Crystal; Symmetry; Case; Theory; Remark; Surface energy [J/m²]
triclinic BONH2 (011) surface; P-1, no. 2; -; r2SCAN+rVV10; -; 0.20
tetragonal AlRh4Mg3 (102) surface; I4_1/amd, no. 141; -; DFT (r2SCAN); -; 1.83
orthorhombic Sr3Li2Ge3 (010) surface; Cmcm, no. 63; -; r2SCAN+rVV10; -; 0.83
Be3MoN4; P-43m; (111) surface; DFT (r2SCAN); -; 1.64
hexachlorobenzene (C6Cl6); -; (010) surface plane; r2SCAN+rVV10; -; 0.14
beta-TeO3 (21-31) surface; -; -; DFT (r2SCAN); -; 1.32
orthorhombic NO2F (011) surface; Aea2, no. 41; -; r2SCAN+rVV10; -; 0.02
rhombohedral TaRbCs2O4 (11-20) surface; R-3, no. 148; -; DFT (r2SCAN); -; 0.23
orthorhombic GaAuTe2 (010) surface; Ibam, no. 72; -; DFT (r2SCAN); -; 0.07
orthorhombic Hf3BN2 (103) surface; Immm, no. 71; -; DFT (r2SCAN); -; 1.66
trigonal ordered CuIn0.5Ga0.5O2 (11-20) surface; P-3m1, no. 164; -; DFT (r2SCAN); -; 0.86
α-NF3 (010) surface; -; -; r2SCAN+rVV10; -; 0.08
triclinic Cr3FeTb4O12 (11-2) surface; P-1, no. 2; -; r2SCAN+rVV10; -; 1.86
CrN2; P63/mmc; (10-10) surface, no spin; DFT (r2SCAN); -; 3.10
rhombohedral TcTi3Zr5 (11-23) surface; R3, no. 146; -; DFT (r2SCAN); -; 1.83
trigonal ThGa2BeN4 (11-22) surface; P3_121, no. 152; -; DFT (r2SCAN); may be polar; 1.46
PbSn3O8; P2/m; (001) surface; r2SCAN+rVV10; -; 1.54
cubic Pt6CaO8 (111) surface; Pm-3, no. 200; -; DFT (r2SCAN); -; 1.65
triclinic Mo2RuSe4 (010) surface; P-1, no. 2; -; r2SCAN+rVV10; -; 0.48
monoclinic CdLi3GeP3 (13-3) surface; Cc, no. 9; -; DFT (r2SCAN); -; 0.63
tetragonal Al5CoTe3O18 (101) surface; P4_2nm, no. 102; no spin; DFT (r2SCAN); -; 1.74
tetragonal AuCo3Fe8 (001) surface; P4/nmm, no. 129; -; DFT (r2SCAN); -; 0.92
trigonal Al3Pt7O6 (0001) surface; P-3m1, no. 164; -; DFT (r2SCAN); -; 1.60
Mn2AlB2 MAB phase; Cmmm; (101) surface; DFT (PBEsol); -; 2.67